Calculated properties

formula & symmetry & system & theory & remark & result \\
\hline
ordered NbAs0.5P0.5 & Imm2 & - & PBE & - & mean Fermi velocity 3.164 10⁵ m/s \\
hafnium tin sulfide (HfSnS4) & Pc & (010) surface plane, film thickness 6.3 Å & AM05 & - & calculated smallest direct gap 0.866 eV \\
pyrite-type SiP2(001) surface & Pa-3 & film thickness 8.5 Å & MS2 & doubtful: it includes the strain energy of another functional's geometry & surface energy 0.67 J/m2 \\
hafnium molybdenum nitride (HfMoN2) & P-6m2 & neutral hafnium antisite on the molybdenum site (HfMo), supercell size: 36 atoms & PBEsol & - & density of states within about 0.4 eV of the Fermi level 0.246 states/eV per atom \\